DFT results

* hydroxyl-covered monoclinic HfO$_2$($\bar{1}$11) with OH densities of 2.3 nm⁻² (terminal) and 2.3 nm⁻² (bridging), Ru atom (in C7H9Ru; bonded to 5 C, and to 3 O and Hf of the surface) of the adsorbed product of the step O-H* + Ru(EtCp)(dmpd) → O-Ru(EtCp)* + Hdmpd (dmpd = 2,4-dimethylpentadienyl), surface coverage 0.76 nm⁻²: r2SCAN ΔSCF on r2SCAN+rVV10 geometries (remark: not checked against measurements; the product may have lower forms; less sure for a transition metal in a compound) core-level Ru 3d5/2 binding-energy shift (relative to Ru bonded to 10 C in gaseous Ru(EtCp)(dmpd)) 0.22 eV, initial-state part of the Ru 3d5/2 shift (relative to Ru bonded to 10 C in gaseous Ru(EtCp)(dmpd)) 0.97 eV, final-state (screening) part of the Ru 3d5/2 shift (relative to Ru bonded to 10 C in gaseous Ru(EtCp)(dmpd)) -0.75 eV